Calculated properties

HSE06-D3//r2SCAN+rVV10 predicts that O₃ on GaN(0001) with H bonded to the outermost Ga layer, one free Ga site per four (coverage 0.95 per nm², reacted: split into O2H (with H from the surface, on Ga) and OH (with H from the surface, on Ga), 1 O-O bond opened) (remark: not checked against measurements; the slab has an unscreened polarization field; other products may be lower) has a ΔE_ads, reactive, from the gas phase (exothermic < 0) of -7.35 eV.